formula  space group  functional  result
Tl4Nd3TmS8  R-3m, #166  r²SCAN+rVV10  m*_DOS (electrons) 1.3 m_e; Nc at 300 K 3.6e+19 cm⁻³; CB1–CB2 separation 0.15 eV; hole effective mass 0.36 m_e; valence-band density-of-states effective mass 0.38 m_e; hole effective density of states (Nv) at 300 K 5.8e+18 cm⁻³
Na7US6  R3  r²SCAN  m*_DOS (electrons) 11 m_e; Nc at 300 K 9.3e+20 cm⁻³; separation between the lowest conduction band and the next one of the same spin 0.07 eV; valence-band density-of-states effective mass 22 m_e; hole effective density of states (Nv) at 300 K 2.6e+21 cm⁻³; VB1–VB2 splitting in the spin channel of the VBM 0.41 eV
Na4Al3Ge3O12Cl sodalite  -  r²SCAN  m*_DOS (electrons) 0.48 m_e; Nc at 300 K 8.4e+18 cm⁻³; CB1–CB2 separation 1.73 eV; hole effective mass 30 m_e; valence-band density-of-states effective mass 26 m_e; hole effective density of states (Nv) at 300 K 3.3e+21 cm⁻³
Rb2NbI4Br2  C2/m, #12  r²SCAN+rVV10  m*_DOS (electrons) 2.5 m_e; Nc at 300 K 9.9e+19 cm⁻³; separation between the lowest conduction band and the next one of the same spin 0.07 eV; hole effective mass 9.9 m_e; valence-band density-of-states effective mass 11 m_e; hole effective density of states (Nv) at 300 K 8.7e+20 cm⁻³
Cs3Na(O2)4  I-42m  r²SCAN  m*_DOS (electrons) 12 m_e; Nc at 300 K 1.1e+21 cm⁻³; separation between the lowest conduction band and the next one of the same spin 0.07 eV; hole effective mass 38 m_e; valence-band density-of-states effective mass 25 m_e; hole effective density of states (Nv) at 300 K 3.1e+21 cm⁻³
Cs2NbCl4F2  C2/m, #12  r²SCAN+rVV10  m*_DOS (electrons) 12 m_e; Nc at 300 K 9.9e+20 cm⁻³; separation between the lowest conduction band and the next one of the same spin 0.01 eV; valence-band density-of-states effective mass 13 m_e; hole effective density of states (Nv) at 300 K 1.2e+21 cm⁻³; VB1–VB2 splitting in the spin channel of the VBM 2.38 eV
ZrOF2  Pnna  r²SCAN  m*_DOS (electrons) 3.2 m_e; Nc at 300 K 1.5e+20 cm⁻³; CB1–CB2 separation 0.00 eV; hole effective mass 2.4 m_e; valence-band density-of-states effective mass 11 m_e; hole effective density of states (Nv) at 300 K 9.5e+20 cm⁻³
CuFeAu2O6  C2/c, #15  r²SCAN+U  m*_DOS (electrons) 9.9 m_e; Nc at 300 K 7.8e+20 cm⁻³; separation between the lowest conduction band and the next one of the same spin 0.24 eV; hole effective mass 2.4 m_e; valence-band density-of-states effective mass 3.8 m_e; hole effective density of states (Nv) at 300 K 1.9e+20 cm⁻³
TlCuScCl6  C2, #5  r²SCAN+rVV10  m*_DOS (electrons) 13 m_e; Nc at 300 K 1.1e+21 cm⁻³; separation between the lowest conduction band and the next one of the same spin 2.46 eV; hole effective mass 4.2 m_e; valence-band density-of-states effective mass 4.7 m_e; hole effective density of states (Nv) at 300 K 2.6e+20 cm⁻³
CaDyCuSe3  Cmcm  r²SCAN  m*_DOS (electrons) 0.88 m_e; Nc at 300 K 2.1e+19 cm⁻³; CB1–CB2 separation 0.33 eV; hole effective mass 0.89 m_e; valence-band density-of-states effective mass 1.1 m_e; hole effective density of states (Nv) at 300 K 3e+19 cm⁻³
RbInMo2O8  P-3m1, #164  r²SCAN  m*_DOS (electrons) 12 m_e; Nc at 300 K 1e+21 cm⁻³; CB1–CB2 separation 0.09 eV; hole effective mass 3.8 m_e; valence-band density-of-states effective mass 11 m_e; hole effective density of states (Nv) at 300 K 9e+20 cm⁻³
CsAg2GaF6  R-3, #148  r²SCAN  m*_DOS (electrons) 0.49 m_e; Nc at 300 K 8.6e+18 cm⁻³; CB1–CB2 separation 3.22 eV; hole effective mass 28 m_e; valence-band density-of-states effective mass 35 m_e; hole effective density of states (Nv) at 300 K 5.1e+21 cm⁻³